Computed values

Hf1 O2 (Pca21), polar orthorhombic phase (b < c < a), resolved shear on (001) in [010], other stresses zero / r2SCAN meta-GGA (remark: this method missed its lab check) / ratio of the ideal strength to the shear modulus 0.095